First-principles data

adsorbate-free Mo(110), surface Mo atom (bonded to H and 10 Mo, and to Si of the adsorbate; level with the adsorbate-free surface's top heavy atom; one of 3 alike) beside the adsorbed product of the step SiH4 → SiH3* + H*, surface coverage 0.89 nm⁻² / PBEsol ΔSCF on r2SCAN+rVV10 geometries (remark: its lab check passed, but had no case like this; the product may have lower forms) / Mo 3d5/2 binding energy (referenced to the Fermi level, calibrated to one measured line) 227.64 eV / Mo 3d5/2 binding energy shift relative to the substrate peak -0.26 eV